First-principles data

formula, case, theory, remark, result
the reaction SiI3N(CH3)2* → SiI2N(CH3)2* + I* on Si-terminated tetragonal WSi2(112), -, rev-vdW-DF2, not checked against measurements, reaction energy with each species adsorbed separately -1.75 eV
surface reaction C₂H₂* + O* ⟶ CHC* + OH* on the Ru(101̄5) slab, -, r²SCAN+rVV10//rev-vdW-DF2, not checked against measurements, reaction energy with each species adsorbed separately -0.14 eV
"SiOCH, modeled as methylated amorphous SiO₂ with 2.8 Si-CH₃ and 1.4 OH per nm²", "reaction O-H* + Si2H6 → O-SiH2(SiH3)* + H2, 1.45 nm² supercell", ωB97M-V//r²SCAN+rVV10 with a CCSD(T) cluster correction, not checked against measurements; one patch of a glass that a learned potential made; the slab may have a lower form, "reaction energy with the products still adsorbed, referenced to the separated reactants -1.15 eV; ΔE, separated reactants → separated products -1.09 eV; desorption energy of the gaseous by-product 0.06 eV"
the reaction N2H4* + O* → NH2NH* + OH* on Mo(110) precovered with 6.2 O per nm², 1.12 nm² cell, r²SCAN+rVV10//rev-vdW-DF2, not checked against measurements, reaction energy with each species adsorbed separately -0.58 eV
elementary step AlH₂(CH₂CHCH₂)* → AlH(CH₂CHCH₂)* + H* at the Al/Ir-terminated (110) surface of IrAl, -, r²SCAN+rVV10//rev-vdW-DF2, this method puts whole depositions too far uphill; a bond is so stretched that an adsorbate may be little more than its pieces, reaction energy with each species adsorbed separately -0.25 eV
amorphous HfO₂ with 6.7 OH per 100 Å² of surface, "reaction O-H* + HfCp2Cl2 → O-Hf(C5H5)2Cl* + HCl (HfCp2Cl2 = dichlorobis(cyclopentadienyl)hafnium) at a full inhibitor layer of acetic acid (bound by AcOH + OH* → C2H3O2* + H2O; 6.7 per nm²), less one molecule per cell,, 1.19 nm² supercell", ωB97M-V//r²SCAN+rVV10, "not checked against measurements; a surface atom is drawn up, over an unknown barrier; one patch of a glass that a learned potential made", "reaction energy with the products still adsorbed, referenced to the separated reactants -0.10 eV; ΔE, separated reactants → separated products 0.15 eV"
reaction Ir(cyclo[CCH2CH2CHCHCH2CH2CH])(Cp)* → Ir(Cp)* + cyclo[CCH2CH2CHCHCH2CH2CH]* on Ir(111), -, optB88-vdW//rev-vdW-DF2, this method puts whole depositions too far uphill, reaction energy with each species adsorbed separately 0.16 eV
the reaction N(CH3)2* → CH3NCH2* + H* on Si-terminated TaSi2(10-12), -, r²SCAN+rVV10//rev-vdW-DF2, not checked against measurements, reaction energy with each species adsorbed separately 0.21 eV
decomposition step of surface-bound cyclic C(CHCH₃)CHCHCHCH to cyclic C(CHCH₂)CHCHCHCH plus adsorbed H on Rh(211), -, r²SCAN+rVV10//rev-vdW-DF2, not checked against measurements; the slab's lower magnetic state isn't used, reaction energy with each species adsorbed separately -0.42 eV
Al(Me-amd)(C₂H₅)₂* → Al(C₂H₅)₂* + Me-amd* on Al/Sc-terminated Al₃Sc(111), "Me-amd: N,N'-dimethylacetamidinate", optB88-vdW//rev-vdW-DF2, this method puts whole depositions too far uphill, reaction energy with each species adsorbed separately -0.24 eV
the reaction Ti(CH3CH(CH3)O)2(NH)* → Ti(CH3CH(CH3)O)(NH)* + CH3CH(CH3)O* on N/Ti-terminated TiN(100), -, rev-vdW-DF2, this method puts whole depositions too far uphill, reaction energy with each species adsorbed separately 1.16 eV
elementary step Al(CH₂CHCH₂)Cl₂* → Al(CH₂CHCH₂)Cl* + Cl* at the Al/Ni-terminated (110) surface of NiAl, -, RPBE//rev-vdW-DF2, this method puts whole depositions too far uphill, reaction energy with each species adsorbed separately 0.36 eV
a-Si₃N₄ surface bearing 4.3 NH₂ groups and 4.3 NH groups per nm², "reaction N-H* + ZrCp(NMe2)3 → N-Zr(C5H5)(NMe2)2* + HNMe2 (ZrCp(NMe2)3 = (cyclopentadienyl)tris(dimethylamido)zirconium), 1.16 nm² supercell", ωB97M-V//r²SCAN+rVV10, not checked against measurements; its edge-sharing tetrahedra may be unusually reactive; one patch of a glass that a learned potential made; the slab has a lower form, "reaction energy with the products still adsorbed, referenced to the separated reactants -1.32 eV; ΔE, separated reactants → separated products -0.99 eV; desorption energy of the gaseous by-product 0.33 eV"
otherwise H-saturated Si(110), "reaction GeH3C4H9(g) → GeH2C4H9* + H* (dissociative adsorption) at two bonded surface atoms (bare Si and bare Si), 1.25 nm² surface cell", HSE06-D3(BJ)//r²SCAN+rVV10 with a CCSD(T) cluster correction, not checked against measurements; other bonds change too; the product isn't quite the equation's, product energy referenced to the separated reactants -1.25 eV